According to PET-OMAD-S (machine-learned potential), CdPbSSe [R3m, no. 160] (+3% biaxial strain in the (11-20) plane) has a cell volume per atom of 24.5 Å³ per atom. According to r²SCAN+rVV10, HfSSe [P-3m1, no. 164] (at 8 GPa) has a softest optical mode frequency at q = 0 (negative if unstable) of 42.00 cm-1. According to r²SCAN, AuInO [Cmme, no. 67] has a D(E) averaged from about 0.4 eV below to about 0.4 eV above E_F of 0.112 states/eV per atom. At the GGA-PBEsol level, SbBP2 [P-4m2] shows a cell volume per atom of 17.7 Å³ per atom. According to SevenNet-0 (machine-learned potential), Al2Ti [P-3m1, no. 164] has a heat of formation of -0.27 eV atom⁻¹. At the MACE-MPA-0 (machine-learned potential) level, Zn3PBi [Pmm2] (+2.4% biaxial strain in the (001) plane) shows a strain-induced change in total energy of 2.917 meV per atom and an average of the two in-plane principal stresses (tension taken as positive) of 0.812 GPa. According to PET-OMat-S (machine-learned potential), AlCuCoTi [P4mm, no. 99] (-0.8% biaxial strain in the (001) plane) has a strain-induced change in total energy of 0.701 meV per atom and an average of the two in-plane principal stresses (tension taken as positive) of -1.101 GPa. At the PBE+D3(BJ) level, SnVSe4 [P-3m1, no. 164] (-1.2% biaxial strain in the (0001) plane) (remark: doubtful: the average over energy may be far from the value at the Fermi level itself, and can even change the other way) shows a D(E) averaged from about 0.2 eV below to about 0.2 eV above E_F of 0.396 states/eV per atom. According to GGA-PBE, zircon-type YAsO4 [I41/amd] has a cell parameter a of 7.150 Å, a lattice constant c of 6.360 Å, a crystal density of 4.654 g/cm^3 and a ⟨d_NN⟩ of 1.820 Å. In the lab, YAsO4 (I41/amd) shows a = 7.039, c = 6.272 Å (chernovite, single crystal) and a density of 4.87 g/cm³ (chernovite). According to GGA-PBEsol, MoW2S6O3 [Cmmm, no. 65] (at 1 GPa) has a cell volume per atom of 22.4 Å³ per atom. At the GFN1-xTB (tight binding) level, ordered Zr0.25Ti0.75Se2 [P-4m2, no. 115] (-1% biaxial strain in the (100) plane) shows a D(E) averaged from about 0.4 eV below to about 0.4 eV above E_F of 0.986 states/eV per atom, a strain-induced change in total energy of 1.526 meV per atom and an average of the two in-plane principal stresses (tension taken as positive) of -1.035 GPa. At the rev-vdW-DF2 level, Ga5InN6 [Cm, no. 8] (on the lattice of InAl5N6) shows a computed lowest direct bandgap of 1.623 eV.